Computed values

We ran r2SCAN meta-GGA on rhombohedral La<sub>3</sub>AlC [No. 160] and found that its atomic volume is 28.4 Å^3/atom. We ran r2SCAN meta-GGA on tetragonal Li<sub>5</sub>SrIr<sub>2</sub> [No. 123] and found that its highest Γ-point phonon frequency without LO–TO splitting is 410 1/cm and its lowest optic-mode frequency ω<sub>opt</sub>,min is -21 1/cm. When orthorhombic KB<sub>5</sub>C [No. 26] is calculated with r2SCAN meta-GGA, the formation enthalpy is -0.18 eV per atom. We ran r2SCAN+rVV10 on La2Te2S [Cmc21] and found that its total magnetic moment per atom is 0.00 μB/atom. When orthorhombic KY(SeO<sub>3</sub>)<sub>2</sub> [No. 62] is calculated with r2SCAN meta-GGA, the total magnetic moment per atom is 0.00 μB/atom. We ran r2SCAN+rVV10, averaged at 300 K on SrHgGeSe4 [Ama2] and found that its average hole effective mass is 0.64 m0. We ran r2SCAN meta-GGA on tetragonal CsReO<sub>4</sub> [No. 88] and found that its highest Γ-point phonon frequency without LO–TO splitting is 1000 1/cm, its dominant Raman peak position (120–400 cm⁻¹ window) is 341 1/cm, its absolute Raman efficiency of the dominant line in the 120–400 cm⁻¹ window is 53.1 10⁻⁹ per cm and steradian, its total Raman scattering efficiency in the 120–400 cm⁻¹ range (excluding LO modes) is 126.1 10⁻⁹ per cm and steradian and its fraction of the full spectrum's integrated Raman intensity due to the strongest line from 120 to 400 cm⁻¹ is 16 %. When rhombohedral CsGeBr<sub>3</sub> is calculated with r2SCAN, of the electrons alone, at long wavelengths, the birefringence is 0.026 and the refractive index (RI) is 2.252.